With PET-OMat-S (machine-learned potential), we obtain for Mn2Fe2Co2SnSi (P-4m2) an energy of mixing from Mn4Co2SnSi and Fe4Co2SnSi in the P-4m2 structure of 61.23 meV/atom.